Within transition-state theory on r2SCAN+rVV10 (no better than guessing on published processes), the initial uptake of tricarbonyl(trimethylenemethane)ruthenium after the inhibitor trichloro(propyl)silane (100 Pa; a layer with a one-molecule gap in each cell wherever it stays) on clean TiN(100) versus NH$_2$/NH-terminated amorphous Si$_3$N$_4$ (4.3 and 4.3 nm⁻², respectively) (partial pressure of the precursor: 10 Pa) (remark: this method missed its lab check on sticking probabilities; first steps on ideal surfaces, not a film's selectivity; one patch of a glass that a learned potential made; the limits are for a further step that takes 1 s or no time; the slab has a lower form; this approach missed its lab check on selectivity; uptake on Si3N4 is rough; uptake on TiN(100) is rough) is found to have a lower limit of log10(uptake rate on TiN(100) / uptake rate on Si$_3$N$_4$) at 250 °C of 5.7, a lower limit of log10(uptake rate on TiN(100) / uptake rate on Si$_3$N$_4$) at 350 °C of 2.7, an upper-bound log10 uptake-rate ratio TiN(100)/Si$_3$N$_4$ at 250 °C of 16.5 and an upper-bound log10 uptake-rate ratio TiN(100)/Si$_3$N$_4$ at 350 °C of 13.5.